crystal, symmetry, method, DOS within ~0.2 eV of E_F [states/eV per atom]
BaPdAg2Ga4, "R-3m, No. 166", LDA, 0.428